Simulation summary

According to HISS, a vacant O site near the amorphous HfO2/monolayer WS2 interface (5.2 Å into the amorphous HfO2 from interface 1, at a site bonded to 4 Hf) (remark: one site in one model; one charge is only metastable; includes a wider rearrangement of the stack; not converged with the cell's size; a lower structure may be missing; the same calculation in HSE06 missed its lab check) has a trap level Et(+2/+1) measured from EV of the WS2 monolayer of 4.07 eV and a trap level Et(+2/0) measured from EV of the WS2 monolayer of 3.20 eV.